Computed values

Calculations on Hf2Ga3Al3 [Pmmm] with r²SCAN yield an occupation n_3p per Al atom of 2.0 and a centre of gravity of the occupied Al 3p states with respect to the Fermi energy of -4.54 eV.

Calculations on C7H3ClN4 [P21/c] with r2SCAN+rVV10 yield an occupation n_3p per Cl atom of 5.0 and a mean energy of the filled chlorine 3p states measured from the valence band edge of -3.79 eV.

Calculations on Ba8HfTi7O24 [I4mm] with r²SCAN yield an occupation n_2p per O atom of 5.1 and a mean energy of the filled oxygen 2p states measured from the valence band edge of -2.10 eV.

With r²SCAN, we obtain for Tl2PbTa2O7 [I4/mmm] an occupation n_6s per Tl atom of 1.8, a mean energy of the filled thallium 6s states measured from the valence band edge of -3.41 eV, an occupation n_6p per Tl atom of 0.6, a mean energy of the filled thallium 6p states measured from the valence band edge of -3.44 eV, an occupation n_6s per Pb atom of 1.9 and a mean energy of the filled lead 6s states measured from the valence band edge of -5.67 eV.

With r2SCAN+rVV10, we obtain for C13H15NO2 [P-1] an occupation n_2p per C atom of 2.8, a mean energy of the filled carbon 2p states measured from the valence band edge of -5.05 eV, an occupation n_1s per H atom of 0.7, a mean energy of the filled hydrogen 1s states measured from the valence band edge of -5.64 eV, an occupation n_2p per O atom of 4.3 and a mean energy of the filled oxygen 2p states measured from the valence band edge of -4.86 eV.

With r²SCAN, we obtain for KPbVO5 [C2/c] an occupation n_3d per V atom of 2.9, a mean energy of the filled vanadium 3d states measured from the valence band edge of -2.74 eV, an occupation n_2p per O atom of 4.9 and a mean energy of the filled oxygen 2p states measured from the valence band edge of -1.65 eV.

With r²SCAN, we obtain for Sr4Pd2Ga3 [C2/m] an occupation n_4d per Pd atom of 9.4, a centre of gravity of the occupied Pd 4d states with respect to the Fermi energy of -3.34 eV, an occupation n_4s per Ga atom of 1.5, a centre of gravity of the occupied Ga 4s states with respect to the Fermi energy of -6.05 eV, an occupation n_4p per Ga atom of 2.7 and a centre of gravity of the occupied Ga 4p states with respect to the Fermi energy of -2.04 eV.

With r²SCAN, we obtain for Cu2InAlSe4 [I-42m] an occupation n_4p per Se atom of 4.7 and a mean energy of the filled selenium 4p states measured from the valence band edge of -3.81 eV.

Calculations on perovskite CsCaH3 with r²SCAN yield an occupation n_5p per Cs atom of 6.0, a mean energy of the filled cesium 5p states measured from the valence band edge of -7.20 eV, an occupation n_1s per H atom of 1.6 and a mean energy of the filled hydrogen 1s states measured from the valence band edge of -0.59 eV.

With r²SCAN, we obtain for Fe4Pt5Zn [P4/mmm] an occupation n_3d per Fe atom of 6.5, a centre of gravity of the occupied Fe 3d states with respect to the Fermi energy of -3.36 eV, an occupation n_5d per Pt atom of 9.1, a centre of gravity of the occupied Pt 5d states with respect to the Fermi energy of -3.75 eV, an occupation n_3d per Zn atom of 10 and a centre of gravity of the occupied Zn 3d states with respect to the Fermi energy of -7.51 eV.

Calculations on TlInBr3 [P21/c] with r2SCAN+rVV10 yield an occupation n_4p per Br atom of 5.3 and a mean energy of the filled bromine 4p states measured from the valence band edge of -1.88 eV.

With r2SCAN+rVV10, we obtain for Fr5I2Cl3 [C2/m] an occupation n_5p per I atom of 5.7, a mean energy of the filled iodine 5p states measured from the valence band edge of -0.25 eV, an occupation n_3p per Cl atom of 5.8 and a mean energy of the filled chlorine 3p states measured from the valence band edge of -0.86 eV.

With r²SCAN, we obtain for La5Ir2Pt [Cmcm] an occupation n_5d per Pt atom of 8.9 and a centre of gravity of the occupied Pt 5d states with respect to the Fermi energy of -3.81 eV.

Calculations on YCuSnS3 [Pnma] with r²SCAN yield an occupation n_3p per S atom of 4.8 and a mean energy of the filled sulfur 3p states measured from the valence band edge of -3.47 eV.

Calculations on HgCd2O2Cl2 [C2/m] with r²SCAN yield an occupation n_5d per Hg atom of 9.7, a mean energy of the filled mercury 5d states measured from the valence band edge of -5.51 eV, an occupation n_4d per Cd atom of 10, a mean energy of the filled cadmium 4d states measured from the valence band edge of -6.52 eV, an occupation n_2p per O atom of 5.2 and a mean energy of the filled oxygen 2p states measured from the valence band edge of -2.00 eV.

With r²SCAN, we obtain for TiTa2Sn [Cmcm] an occupation n_3d per Ti atom of 2.9, a centre of gravity of the occupied Ti 3d states with respect to the Fermi energy of -1.36 eV, an occupation n_5d per Ta atom of 4.0, a centre of gravity of the occupied Ta 5d states with respect to the Fermi energy of -1.85 eV, an occupation n_5s per Sn atom of 1.4 and a centre of gravity of the occupied Sn 5s states with respect to the Fermi energy of -7.95 eV.

With r²SCAN, we obtain for TlCuSe2 [I-42d] an occupation n_6s per Tl atom of 1.3, a centre of gravity of the occupied Tl 6s states with respect to the Fermi energy of -6.69 eV, an occupation n_6p per Tl atom of 1.4, an occupation n_3d per Cu atom of 9.7, a centre of gravity of the occupied Cu 3d states with respect to the Fermi energy of -2.21 eV and an occupation n_4p per Se atom of 4.6.

With r²SCAN, we obtain for CeGaSe2 [P21/m] an occupation n_5d per Ce atom of 1.9, an occupation n_4f per Ce atom of 1.2, a mean energy of the filled cerium 4f states measured from the valence band edge of -0.25 eV, an occupation n_4s per Ga atom of 1.5, a mean energy of the filled gallium 4s states measured from the valence band edge of -4.94 eV and an occupation n_4p per Ga atom of 1.4.

Calculations on HfFeSn [P-62m] with r²SCAN yield an occupation n_5p per Sn atom of 3.0 and a centre of gravity of the occupied Sn 5p states with respect to the Fermi energy of -3.49 eV.

Calculations on Hf6FeGe2 [P-62m] with r²SCAN yield an occupation n_5d per Hf atom of 3.1, a centre of gravity of the occupied Hf 5d states with respect to the Fermi energy of -1.87 eV, an occupation n_3d per Fe atom of 6.8, a centre of gravity of the occupied Fe 3d states with respect to the Fermi energy of -2.44 eV, an occupation n_4s per Ge atom of 1.3 and a centre of gravity of the occupied Ge 4s states with respect to the Fermi energy of -9.05 eV.

With r2SCAN+rVV10, we obtain for RbPaOS2 [P21/m] an occupation n_2p per O atom of 4.5, a mean energy of the filled oxygen 2p states measured from the valence band edge of -2.58 eV, an occupation n_3p per S atom of 4.6 and a mean energy of the filled sulfur 3p states measured from the valence band edge of -1.19 eV.

Calculations on K5AmMo4O16 [P2/m] with r²SCAN yield an occupation n_4d per Mo atom of 3.4, a mean energy of the filled molybdenum 4d states measured from the valence band edge of -5.36 eV, an occupation n_2p per O atom of 4.8 and a mean energy of the filled oxygen 2p states measured from the valence band edge of -3.68 eV.

With r²SCAN, we obtain for AuBe12 [I4/mmm] an occupation n_5d per Au atom of 9.4 and a centre of gravity of the occupied Au 5d states with respect to the Fermi energy of -6.55 eV.

With r2SCAN+U, we obtain for Sc6PuO12 [R-3] an occupation n_2p per O atom of 4.8 and a mean energy of the filled oxygen 2p states measured from the valence band edge of -2.51 eV.

Calculations on La3As2O [Pnma] with r2SCAN+rVV10 yield an occupation n_4p per As atom of 3.8, a centre of gravity of the occupied As 4p states with respect to the Fermi energy of -2.60 eV, an occupation n_2p per O atom of 4.6 and a centre of gravity of the occupied O 2p states with respect to the Fermi energy of -5.17 eV.

With r²SCAN, we obtain for Ca2In3Ga2 [C2/m] an occupation n_5s per In atom of 1.2, a centre of gravity of the occupied In 5s states with respect to the Fermi energy of -5.27 eV, an occupation n_5p per In atom of 2.2, a centre of gravity of the occupied In 5p states with respect to the Fermi energy of -2.83 eV, an occupation n_4s per Ga atom of 1.2 and a centre of gravity of the occupied Ga 4s states with respect to the Fermi energy of -6.42 eV.

With r2SCAN+U, we obtain for Cu3ZnW4O16 [P1] an occupation n_3d per Cu atom of 9.1, a mean energy of the filled copper 3d states measured from the valence band edge of -3.29 eV, an occupation n_3d per Zn atom of 9.9, a mean energy of the filled zinc 3d states measured from the valence band edge of -4.34 eV, an occupation n_5d per W atom of 3.0 and a mean energy of the filled tungsten 5d states measured from the valence band edge of -4.42 eV.

With r2SCAN+rVV10, we obtain for C12H22IPSi [P21] an occupation n_3p per Si atom of 1.9, an occupation n_2p per C atom of 3.4, an occupation n_3p per P atom of 2.5, an occupation n_1s per H atom of 0.6, a mean energy of the filled hydrogen 1s states measured from the valence band edge of -5.19 eV and an occupation n_5p per I atom of 5.7.

Calculations on Ba3WO5I2 [Cmcm] with r²SCAN yield an occupation n_5p per I atom of 5.7 and a mean energy of the filled iodine 5p states measured from the valence band edge of -0.98 eV.

With r2SCAN+rVV10, we obtain for RuC3O3Br2 [C2/m] an occupation n_4d per Ru atom of 6.9, a mean energy of the filled ruthenium 4d states measured from the valence band edge of -3.19 eV, an occupation n_2p per C atom of 2.1, a mean energy of the filled carbon 2p states measured from the valence band edge of -6.31 eV, an occupation n_2p per O atom of 4.3 and a mean energy of the filled oxygen 2p states measured from the valence band edge of -6.43 eV.

With r²SCAN, we obtain for Cs2LiCr(CN)6 [Fm-3m] an occupation n_2p per N atom of 3.6 and a mean energy of the filled nitrogen 2p states measured from the valence band edge of -2.39 eV.

Calculations on TaNb2As [I-4] with r²SCAN yield an occupation n_5d per Ta atom of 4.0, a centre of gravity of the occupied Ta 5d states with respect to the Fermi energy of -2.31 eV, an occupation n_4d per Nb atom of 4.3, a centre of gravity of the occupied Nb 4d states with respect to the Fermi energy of -2.27 eV, an occupation n_4s per As atom of 1.4 and a centre of gravity of the occupied As 4s states with respect to the Fermi energy of -12.68 eV.